Calculated properties

crystal; symmetry; case; functional; remark; result
isolated system of one neutral ruthenium atom and one neutral tellurium atom; -; lowest electronic state found, classical scattering by the repulsive part of the potential, by centre-of-mass energy; scalar-relativistic LDA; not checked against measurements; "MTCS at 100 eV 5.29 Å²; MTCS at 300 eV 3.46 Å²; MTCS at 1000 eV 1.93 Å²; MTCS at 3000 eV 1.05 Å²"
reaction AlCpCl2* → AlCl2* + (Cp)* on Al/Ir-terminated IrAl(110); -; -; r2SCAN+rVV10//rev-vdW-DF2; the same calculation in rev-vdW-DF2 missed its lab check; "activation energy (Ea) relative to the adsorbed reactant state 1.05 eV; TS energy vs. gas-phase reactant -2.51 eV"
Ir(111)-(2×2) with 0.25 ML of O in fcc sites; -; "Al atom (in CH3AlCl; bonded to Cl and C, and to O and 2 Ir of the surface) of reacted AlMe2Cl (split into CH3AlCl (on Ir and O) and CH3 (on O)), coverage 0.98 per nm²"; PBEsol ΔSCF on r2SCAN+rVV10 geometries; "its lab check passed, but had no case like this; its calibration, in a metal, may not carry over; other products may be lower"; binding energy of the Al 2p3/2 photoemission line (zero at the Fermi level, calibrated using one measured line) 73.35 eV
the reaction (EtCp)* + O* → cyclo[C(CHCH3)CHCHCHCH]* + OH* on Rh(111); -; -; harmonic transition-state theory on rev-vdW-DF2; "this method missed its lab check on barriers; the barrier may be too low, as DFT didn't follow the whole path"; "log10 of the site-normalized forward rate constant in s⁻¹ at unit coverages, 200 °C 2.7; log10 of the site-normalized forward rate constant in s⁻¹ at unit coverages, 300 °C 4.5; log10 of the site-normalized forward rate constant in s⁻¹ at unit coverages, 400 °C 5.8; log10 of the backward rate constant in site⁻¹ s⁻¹ at 300 °C and unit coverages 2.8"
aqueous cleavage of the Si-O bond of SiF2-O in the ring SiF2O(SiH2O)4 (a cluster model of SiO2) by F⁻; -; 3 further explicit waters, etchant at 1 mol/L, an alternative to the lowest path found, associative path; LC-ωPBE-D3(BJ)/SMD//B3LYP-D4; this method missed its lab check; overall free-energy barrier ΔG‡ (25 °C, largest climb from the reactants or any earlier minimum) 44.6 kJ/mol
4H-SiC; P63mc; interstitial N next to interstitial N, 4H polytype, charge +1, spin 1/2, about C1 symmetry, nucleus: Si with 4 C at 1.85 to 1.90 Å, 2.77 Å from the atom with the most spin; DD-PBE0 on HSE06 geometries; "this charge is never the stable one; the isotropic part lacks core polarization"; "isotropic HFCC of ²⁹Si -96.1 MHz; axial spin-dipolar term b of the ²⁹Si A-tensor (A∥ = a_iso + 2b) -14.0 MHz"
gas-phase electron-impact dissociative ionization C2HF5 + e⁻ → F⁺ + CF3CHF + 2e⁻; -; parent molecule: pentafluoroethane; B2GP-PLYP-D3(BJ)//ωB97X-D3(BJ); this method's mean absolute error is over its lab check's limit; Eth (thermochemical, 0 K) 22.30 eV
gas-phase dissociative electron attachment e⁻ + Zr(OiPr)3 → Zr(OiPr)2 + OiPr⁻; -; -; PBE0-D3(BJ)//ωB97X-D3(BJ); "not checked against measurements; a ground state's spin is unsure"; Eth (thermochemical, 0 K) 3.50 eV
cubic Fe; Im-3m, No. 229; interstitial carbon atom at the 1/2⟨111⟩ screw dislocation, Burgers vector 1/2⟨111⟩, line along ⟨111⟩, one defect per 7.4 Å of line; RPBE; functionals differ widely in iron; local magnetic moment of C in the bulk host (Hirshfeld partitioning) 0.08 Bohr magnetons
gaseous SiClI3⁻; -; doublet, anion of: chlorotriiodosilane; ωB97X-D3(BJ); -; "q_Hirshfeld(Si) 0.09 e; q_Hirshfeld(Cl) -0.21 e; Hirshfeld q_min(I) -0.33 e; maximum Hirshfeld partial charge among the I atoms -0.22 e; net Hirshfeld spin population at the Si site 0.34; net Hirshfeld spin population at the Cl site 0.03"
yuanjiangite (AuSn); -; (0001) top surface, current in that plane and perpendicular to [11-20], single crystal with fully diffuse surfaces; r2SCAN + a Boltzmann size-effect model; "not checked against measurements; its bulk resistivity comes from a calculation that missed its lab check"; "ρ_film (5 nm, 295 K) 24.1 μΩ·cm; ρ_film (10 nm, 295 K) 17.4 μΩ·cm; ρ_film (20 nm, 295 K) 14.0 μΩ·cm"
Ge–Si bond cleavage in GeF3-SiH3 (a cluster model of SiGe) by F⁻ in aqueous solution; -; 3 further explicit waters, etchant at 1 mol/L, associative path; r2SCAN-D4/SMD//B3LYP-D4; "this method missed its lab check; ωB97M-V's barriers for Ge and SiGe are far above those from measured etch rates"; "overall free-energy barrier ΔG‡ (25 °C, largest climb from the reactants or any earlier minimum) 135.0 kJ/mol; decadic logarithm of the Eyring–Polanyi rate per bond in s⁻¹ at 25 °C with etchant at 1 mol dm⁻³ -10.9"